Cd2ZnSeTe2 (Imm2), (010) surface, 8.8 Å film; PET-OMat-S (machine-learned potential); E_surf 0.2 J/m^2
Fe3 Ni2 (Fmmm), (010) slab, film 5.6 angstroms in thickness; EAM (force field); E_surf 1.6 J/m^2
Au1 Co1 Si2 (Pmn21), (100) slab, film 3.5 angstroms in thickness; PBEsol; E_surf 1.4 J/m^2
Al1 Ga1 O3 (R-3), (0001) slab, film 4.5 angstroms in thickness; PBE+D3 (remark: doubtful: it includes the strain energy of another functional's geometry); E_surf 1.7 J/m^2
Co1 Ni1 Si4 (I41/amd), (110) slab, film 5.7 angstroms in thickness; PBEsol; E_surf 1.9 J/m^2
Ag4 Br5 Na1 (C2/m), (100) slab, film 6.0 angstroms in thickness; PET-OMat-S (machine-learned potential); E_surf 0.2 J/m^2
Al2CS (R3m), (11-20) surface, 6.9 Å film; rVV10 (remark: doubtful: it includes the strain energy of another functional's geometry); E_surf 1.4 J/m^2
Si-II, (110) slab, film 6.7 angstroms in thickness; PET-OMat-S (machine-learned potential); E_surf 1.1 J/m^2; vs measured: Si (Fd-3m): surface energy 1.81 J/m² (single crystal, (110) face, double cantilever beam)
C2 Ge1 Si2 Sn1 (Cm), (010) slab, film 5.1 angstroms in thickness; vdW-DF-C09 (remark: doubtful: it includes the strain energy of another functional's geometry); E_surf 1.7 J/m^2
L10 FePd (P4/mmm), (110) slab, film 9.4 angstroms in thickness; PBEsol; E_surf 2.2 J/m^2
Ga1 Hg2 Pb2 Pt1 (R-3m), (11-20) slab, film 9.5 angstroms in thickness; r2SCAN (remark: doubtful: it includes the strain energy of another functional's geometry); E_surf 0.5 J/m^2
Cu2Sb-type Mn2As, (001) slab, film 19.0 angstroms in thickness; PBE; E_surf 1.2 J/m^2
Ga3 P1 Sb2 (Imm2), (010) slab, film 12.7 angstroms in thickness; PBEsol (remark: doubtful: it includes the strain energy of another functional's geometry); E_surf 0.6 J/m^2
beta-Ge3N4 (P63/m), (0001) surface, 7.7 Å film; PBE (remark: doubtful: it includes the strain energy of another functional's geometry); E_surf 2.0 J/m^2
Bi3 Sb1 Se1 Te5 (Cm), (010) slab, film 4.3 angstroms in thickness; PBE+D3 (remark: doubtful: it includes the strain energy of another functional's geometry); E_surf 0.4 J/m^2
Fe1 Sb2 (Pnnm), (010) slab, film 6.4 angstroms in thickness; r2SCAN (remark: doubtful: it includes the strain energy of another functional's geometry); E_surf 1.1 J/m^2